Computed values

Zr2SnPt in Amm2, 3 + 3 superlattice by DFT-PBEsol => theoretical bandgap 0.00 eV
SnSiO4 in I-4m2 by hybrid DFT (HSE06) => directional harmonic mean hole mass ⟨1/mh*⟩⁻¹ 2.639 m₀
Ag4InGa in Amm2, 1 + 1 superlattice by HSEsol => electronic density of states near the Fermi level (within about 0.4 eV) 0.237 states/eV per atom
NbSe₂ (niobium diselenide) in P6₃mc by OFR2 => electronic density of states near the Fermi level (within about 0.4 eV) 0.545 states/eV per atom
LiSmTe2 in R-3m by PET-OMat-S (machine-learned potential) => modulus of rigidity (Hill average) 17.09 GPa, VRH-averaged elastic modulus E 43.33 GPa, elastic stiffness constant C11 63.44 GPa, elastic stiffness constant C12 19.23 GPa, elastic stiffness constant C13 17.64 GPa, elastic stiffness constant C33 46.83 GPa
β-titanium by DFT-PBEsol => theoretical bandgap 0.00 eV [observed: band gap 0 eV (β (bcc), metallic, no gap)]
Nb2Pd3Pt3 in Pmmm, 1 + 1 superlattice by hybrid DFT (HSE06) => formation energy from the elements -0.71 eV per atom
TiNbW2C3 in P2/m, 2 + 2 superlattice by DFT (r2SCAN) => electronic density of states near the Fermi level (within about 0.4 eV) 0.318 states/eV per atom
NbB₂ (niobium diboride) in R3̄m by DFT-PBEsol => electronic density of states near the Fermi level (within about 0.4 eV) 0.148 states/eV per atom
ZnSnSb2 in I-42d by hybrid DFT (HSE06) => formation energy from the elements -0.12 eV per atom
AuSF in C2/m by DFT (LDA) => cell volume per atom 16.5 Å³/atom
CsRbCaMgSb₂ in Pmm2, superlattice period 1 + 1 by DFT (r2SCAN) => formation energy from the elements -0.86 eV per atom
Ni₃C (nickel carbide) in R3̄c by DFT-PBEsol => cell volume per atom 9.5 Å³/atom
CrZrTaC3 in Imm2 by optPBE-vdW (remark: doubtful: it includes the strain energy of another functional's geometry) => formation energy from the elements -0.45 eV per atom
AgCu₆In in P6̄m2 by DFT (r2SCAN) => lattice parameter a 5.368 angstrom, unit-cell edge length c 4.303 angstrom, ρ_calc 9.338 g/cm^3, average nearest-neighbor distance 2.583 angstrom, mean bond length at the Cu site for 12-fold coordination 2.661 angstrom
U₂BiSbTe₂ in P4̄m2, superlattice period 1 + 1 by AM05 => net magnetic moment μ 0.87 Bohr magnetons per atom